[r²SCAN] Si7P (R-3m), close pair: shortest P–P distance = 2.837 angstrom
[PBE] Zn15P2S13 (P1), far pair: shortest P–P distance = 7.374 angstrom
[r²SCAN] Hg9Zn9P2S16 (Cm), middle pair: shortest P–P distance = 4.281 angstrom
[PBE] Si5PC2 (Cm), far pair: shortest P–P distance = 3.662 angstrom